First-principles data

When Th(C$_2$O$_4$)$_2$·2H$_2$O (No. 15) is calculated with r2SCAN+rVV10, the m$_{dh}$* is 7.3 mₑ, the valence band effective density of states N$_v$ at room temperature is 4.9e+20 cm^-3 and the ΔE(VB1–VB2) is 0.00 eV.
We ran r2SCAN on La$_4$Bi$_2$O$_9$ (No. 1) and found that its number of electrons in occupied 5d states per La atom is 1.2, its barycentre of the filled part of the La 5d band referenced to the valence band edge E$_v$ is -2.31 eV, its number of electrons in occupied 4f states per La atom is 0.2, its barycentre of the filled part of the La 4f band referenced to the valence band edge E$_v$ is -1.47 eV, its number of electrons in occupied 6s states per Bi atom is 1.7 and its barycentre of the filled part of the Bi 6s band referenced to the valence band edge E$_v$ is -8.29 eV.
When LaPt$_2$GaSi (No. 129) is calculated with r2SCAN, the Fermi-level density of states g(E$_F$) in the presence of SOC is 0.56 per eV per atom.
When MgZrPtCu (F-43m) is calculated with r2SCAN, the mean atoms-in-molecules (AIM) charge on Mg is 1.59 e, the mean atoms-in-molecules (AIM) charge on Zr is 1.66 e, the mean atoms-in-molecules (AIM) charge on Pt is -2.36 e and the mean atoms-in-molecules (AIM) charge on Cu is -0.88 e.
We ran r2SCAN on Y$_6$C$_3$Te$_2$ (No. 12) and found that its plasma frequency is 1.99 eV, its root mean square (RMS) electron velocity on the Fermi surface is 3.47 ×10⁵ m/s, its ρλ is 46.5 ×10⁻¹⁶ Ω m², its ω$_p$,min is 1.21 eV, its maximum Drude plasma frequency is 2.39 eV and its product of resistivity and electron mean free path along the most favourable axis is 33.6 ×10⁻¹⁶ Ω m².
We ran r2SCAN on RhPd2Pt6 (C2/m) and found that its Fermi-level density of states g(E$_F$) in the presence of SOC is 1.15 per eV per atom.
When MgZrGe (No. 62) is calculated with r2SCAN, the enthalpy of formation is -0.56 eV/atom.
When Sc$_2$SbTe (No. 160) is calculated with r2SCAN+rVV10, the number of electrons in occupied 3d states per Sc atom is 1.9, the occupied Sc 3d band center relative to the Fermi level is -2.43 eV, the number of electrons in occupied 5s states per Sb atom is 1.6, the occupied Sb 5s band center relative to the Fermi level is -9.86 eV, the number of electrons in occupied 5p states per Sb atom is 4.0 and the occupied Sb 5p band center relative to the Fermi level is -2.98 eV.
We ran r2SCAN+rVV10 on PoSeS (No. 11) and found that its m$_{dh}$* is 1.2 mₑ, its valence band effective density of states N$_v$ at room temperature is 3.5e+19 cm^-3 and its ΔE(VB1–VB2) is 0.05 eV.
We ran r2SCAN+rVV10 on La$_4$RhPtTe$_2$ (No. 10) and found that its volume-normalized absorption cross section of a small nanosphere in water (400–700 nm) is 10 μm²/μm³ and its volume-normalized absorption cross section of a small nanosphere in water (700–1350 nm) is 11 μm²/μm³.
We ran r2SCAN on La$_2$RhCu$_3$Ge$_4$ (No. 115) and found that its atomic volume is 18.3 Å³ per atom.
We ran r2SCAN on La$_4$InSi$_3$ (No. 25) and found that its electron spin polarisation at ε$_F$ is 11 %.